Simulation summary

Crystal; Space group; System; Method; Remark; Result
hydroxylated monoclinic HfO2(-111), with 2.3 terminal OH and 2.3 bridging OH per nm²; -; "O atom (in C12H27HfO3; bonded to C and Hf, and to Hf of the surface; one of 2 alike) of the adsorbed product of the step O-H* + Hf(OtBu)4 → O-Hf(OtBu)3* + tBuOH, coverage 0.76 per nm²"; HSE06 ΔSCF on r2SCAN+rVV10 geometries; "its lab check passed, but had no case like this; the product may have lower forms"; "EB(O 1s) (adsorbate-free surface E_vac = 0, calibrated to one experimental line) 536.54 eV; O 1s binding energy shift relative to the substrate peak 1.34 eV"
clean (110) face of In₀.₅Ga₀.₅P; -; "reaction PH3(g) → PH2* + H* (dissociative adsorption; PH2 goes to the Ga atom and H to the P atom) at two bonded surface atoms (bare Ga and bare P), surface cell area 1.36 nm²"; rev-vdW-DF2//r2SCAN+rVV10; "not checked against measurements; one random arrangement of the alloy"; "adsorption energy before reaction (negative if bound) -0.67 eV; overall reaction energy, from the separated reactants to the product -0.68 eV"
the gas-phase reaction Li(iPr-amd) → Li + iPr-amd; -; iPr-amd: N,N'-diisopropylacetamidinato; a collision-limit estimate on ωB97M(2)//PBE0-D3(BJ); not checked against measurements; "upper limit of log10 k∞ (k∞ in s⁻¹) at 200 °C -23.8; upper limit of log10 k∞ (k∞ in s⁻¹) at 300 °C -16.7; upper limit of log10 k∞ (k∞ in s⁻¹) at 400 °C -11.7"
otherwise H-covered Si(110); -; band of the bend of SiH bonded to three Si (4 modes per cell) at the reacting site before the step SiH3* → SiH* + H2(g) (at two bonded surface atoms (Si-SiH3 and Si-H)), 1.3 nm² cell; PBEsol; "not checked against measurements; rough, from few k-points"; integrated IR absorption intensity per cell, summed over both in-plane polarisations 1000 km/mol
O atom in an interstitial site of the asymmetric 70° (10 6̄ 4̄ 1)/(8 6̄ 2̄ 9̄) GB in hcp Ru; -; MLFF-screened site, rank 2 out of 137 counting from the most stable, areal solute concentration 0.99 atoms/nm²; PBEsol + Landauer transport; the same calculation in r2SCAN missed its lab check on pure metals' clean boundaries; "ΔRA relative to the clean boundary 0.064 fΩ m²; Sharvin-corrected specific resistance 0.827 fΩ m²; average electron reflection coefficient, incident from the (10 6̄ 4̄ 1) grain 53.7 %; average electron reflection coefficient, incident from the (8 6̄ 2̄ 9̄) grain 59.3 %; Landauer conductance per unit area 0.6834 ×10¹⁵ S/m²"
β-Si₃N₄(101̄0) slab capped with 4.5 NH₂/nm² and 4.5 NH/nm²; -; etch step (*N)3Si(NH2) + HF(g) + HF(g) → (*N)2SiF(NH2) + *NH + HF(g) (HF breaking the Si-N back bond, with a second HF as the proton's relay), 1.32 nm² supercell; r2SCAN+rVV10; the saddle covers only a later part of the step; out-of-plane dipole change per cell at the transition state (relative to the surface before reaction, positive outwards) -0.29 e Å
ordered Ge₀.₂₅Si₀.₇₅; P4̄m2, tetragonal; Ag_Ge, atomically ordered alloy; HSE06; this method missed its lab check on levels; 300 K emission peak width (FWHM) for capture of a VBM hole by the -1 charge state 0.20 eV
H-covered Al₀.₂₅Ga₀.₇₅N(0001̄) surface; -; "reaction Mg(C5H5)2(g) + H* → MgC5H5* + C5H6(g) (exchange with a surface group; the molecule's C atom bonds to the surface group's H atom, and the rest of the molecule stays on the surface) at a surface N atom, 3/4 ML H, 1.04 nm² supercell"; rev-vdW-DF2//r2SCAN+rVV10; "not checked against measurements; one random arrangement of the alloy"; "adsorption energy before reaction (negative if bound) -0.72 eV; overall reaction energy, from separated reactants to separated products -0.07 eV; ΔE_rxn from the separated reactants to the adsorbed products, prior to desorption 0.34 eV"
N dangling bond (backed by two Si and one Ga) near the interface of Si₃N₄ on the polar faces of Al₀.₂₅Ga₀.₇₅N; -; 1.1 Å into the amorphous Si3N4 from interface 1, the metal face, (0001), of Al0.25Ga0.75N against Si3N4, total charge 0, reaction: N• + H2 → N-H + H; r2SCAN+rVV10; "one path at one site in one model; the released atom ends up bonded, not free; not checked against measurements"; "relative energy of the initial state (zero: separated neutral dangling bond and H₂ gas molecule) 1.71 eV; energy of the reaction-path end point relative to the neutral dangling bond and H₂ at infinite separation 0.01 eV; reaction energy from isolated reactants to isolated products 0.60 eV"
bare Co(0001); -; "Si atom (in C3H9Si; bonded to 3 C, and to 3 Co of the surface) of reacted SiHMe3 (split into C3H9Si (on Co) and H (on Co)), coverage 1.19 per nm²"; RPBE ΔSCF on r2SCAN+rVV10 geometries; "not checked against measurements; other products may be lower"; core-level Si 2p3/2 binding-energy shift (relative to Si bonded to H and 3 C in gaseous SiHMe3, after adding the adsorbate-free surface's work function) -1.68 eV
addition of H₂O to [WO₂(C₄H₄O₆)(OH)]⁻ with loss of H⁺ to form [WO₂(C₄H₃O₆)(OH)(H₂O)]²⁻ in aqueous media; -; ligand, in any protonation state: L-tartrate; PBE0-D3(BJ)/SMD//B3LYP-D4 with no outer waters and a literature proton hydration energy; "the same calculation in ωB97M-V/SMD missed its lab check; the method's mean absolute error on like measurements is 4.1 log units"; pKa value at 25 °C 4.1
F loss from adsorbed MoF₆ to give MoF₅* and F* on β-Mo₂N(001) with Mo/N termination; -; -; harmonic transition-state theory on RPBE//rev-vdW-DF2; the barrier may be too low, as DFT didn't follow the whole path; "log10 of the rate constant of the forward reaction in s⁻¹ at 200 °C 7.7; log10 of the rate constant of the forward reaction in s⁻¹ at 300 °C 8.5; log10 of the rate constant of the forward reaction in s⁻¹ at 400 °C 9.0; log10 of the reverse rate coefficient in s⁻¹ per surface site at 300 °C, for unit coverages of the reacting species -9.4; reactive sticking coefficient at 300 °C (log10) 0.0"
hydroxylated α-cristobalite SiO₂(101) (single silanols, 4.9 OH/nm²); -; band of the O-H stretch of weakly hydrogen-bonded OH bonded to Si (2 modes per cell) at the reacting site before the step O-HfCl3* + H2O → O-HfCl2(OH)* + HCl (earlier: HfCl4 binds at O-H and loses Cl as HCl), 1.6 nm² supercell; r2SCAN+rVV10; not checked against measurements; surface-normal component of the infrared intensity per cell 80 km/mol
perovskite SrTiO3 with 1 Ba for Sr in 4 formula units; -; (001) film at -2% biaxial strain, space group Cmm2; PBEsol; "not checked against measurements; for one orientation of the dopants"; "lowest zone-centre optical mode frequency (20-atom cell, LO–TO splitting neglected) 58 cm^-1; highest zone-centre optical phonon frequency in the 20-atom cell without LO-TO splitting 837 cm^-1"
MoF₆/MoSi₂(110) (tetragonal phase, Mo/Si-terminated); -; -; rev-vdW-DF2; this method missed its lab check; "adsorption energy E_ads (negative = bound) -1.93 eV; formation energy E_f with respect to solid molybdenum and gaseous HF and H₂ -3.37 eV"
CaZn₅; P6/mmm, hexagonal; geometry optimized at the r²SCAN level; LAK + Boltzmann transport with a constant relaxation time; the same calculation in r2SCAN missed its lab check on Hall coefficients for a constant mean free path; "low-field ordinary Hall constant at 295 K for a field applied along the a direction (positive if hole-like) 0.807 ×10⁻¹⁰ m³/C; low-field ordinary Hall coefficient RH at 295 K for B ∥ c 1.28 ×10⁻¹⁰ m³/C; direction-averaged initial slope dρ_H/dB of the ordinary Hall resistivity at 295 K (negative if electron-like) 0.964 ×10⁻¹⁰ m³/C"